crystal  system  theory  remark  ionization potential [eV]
W2MoS3Se3  two-dimensional crystal, uniaxial ΔL/L0 = +3.6% along the in-plane direction orthogonal to a shortest lattice vector  HSE06@PBE  doubtful  5.54
WMoS3Se  two-dimensional crystal  LDA  doubtful  6.13
W2S3Se  two-dimensional crystal, +3% in-plane biaxial strain  HSE06  doubtful  5.65
SnSSe  two-dimensional crystal, +1.5% in-plane biaxial strain  r2SCAN+D3(BJ)  doubtful  6.53
gallium telluride  two-dimensional crystal, at the lattice parameters of GaSe  HSEsol  -  4.79
ZrPtS2Te2  sheet  RPBE  doubtful  4.46
Zr4N4Cl3Br  sheet  HSE06  doubtful  7.14
GeBi2Te4  two-dimensional crystal  r²SCAN  -  5.37
HfSSe  two-dimensional crystal  MS2  -  6.06
MoSe2  sheet, -2% biaxial strain in its plane  LAK  -  5.45
WO2  sheet  HSE03  -  6.90
BiGe2SbS5  two-dimensional crystal, +1.5% in-plane biaxial strain  HSEsol  doubtful  6.03
scandium(III) telluride  two-dimensional crystal  PBEsol  -  5.22
SnBiSbSe4  sheet  HSE06  doubtful  5.61
chromium germanium telluride  two-dimensional crystal  HSE03  -  5.12
indium monosulfide  two-dimensional crystal, +1.5% in-plane biaxial strain  PBE0@PBE  -  7.17
Bi2OSe2  sheet  PBE  -  5.30
CuSbBr4  two-dimensional crystal  AM05  -  4.70
WSeTe  two-dimensional crystal, +4.5% in-plane biaxial strain  HSE06  doubtful  4.95
Ga2SeS  sheet  PBEsol  doubtful  6.22
germanium selenide  two-dimensional crystal, -1.5% in-plane biaxial strain  HSEsol  -  4.22
In2ScSbSe2Te4  two-dimensional crystal, at the lattice parameters of Bi2ScSbSe2Te4  PBEsol  doubtful  5.47
BiSbS3  two-dimensional crystal  HSE06@PBE  -  6.21
Zr2SSe3  sheet  r²SCAN  -  6.08
ZrTiSe4  two-dimensional crystal, +1.6% in-plane biaxial strain  r²SCAN  -  5.83
Pb2SSe  two-dimensional crystal  PBEsol  doubtful  4.41
Bi3SbTe6  two-dimensional crystal, +3.2% in-plane biaxial strain  MS2  -  5.47
H2MnO2  two-dimensional crystal  HSE06  -  3.24
CdI2  sheet  PBEsol  -  6.29
ScSbSe2Te  two-dimensional crystal  LDA  doubtful  4.73
W2Te3S  two-dimensional crystal  PBEsol  doubtful  5.14
Bi2OS2  two-dimensional crystal  PBE  -  5.18